Simulation summary

Task: estimate the r2SCAN+rVV10 result for Tl2SrPuSe4 (P2/m).
Answer: net magnetic moment 0.00 μB per atom

Task: estimate the r2SCAN+U result for RbTl2CeCl6 (P21/c).
Answer: net magnetic moment 0.10 μB per atom

Q: What does r2SCAN+rVV10 give for LiRbSe4U2 (Cmcm)?
A: The net magnetic moment is 0.75 μB per atom.

Task: estimate the r2SCAN+rVV10 result for EuS2Tl (R-3m).
Answer: net magnetic moment 0.00 μB per atom

Q: What does DFT (r2SCAN) give for GaSi2V5 (I4/mcm)?
A: The net magnetic moment is 0.00 μB per atom.

Task: estimate the DFT (r2SCAN) result for Ca3Cu2Mn2P4 (P-3m1).
Answer: net magnetic moment 0.00 μB per atom

Q: What does r2SCAN+U give for YCr2O6 (P-31m)?
A: The net magnetic moment is 0.33 μB per atom.

Task: estimate the DFT (r2SCAN) result for AgIrF6 (C2/m).
Answer: net magnetic moment 0.00 μB per atom

Task: estimate the r2SCAN+U result for Ca2FeO6W (P-1).
Answer: net magnetic moment 0.00 μB per atom

Task: estimate the DFT (r2SCAN) result for MnZnZr2 (P4/mmm).
Answer: net magnetic moment 0.00 μB per atom

Q: What does r2SCAN+U give for CuMnO6Te (Pc)?
A: The net magnetic moment is 0.22 μB per atom.

Q: What does DFT (r2SCAN) give for Ca3MnP3 (Imm2)?
A: The net magnetic moment is 0.57 μB per atom.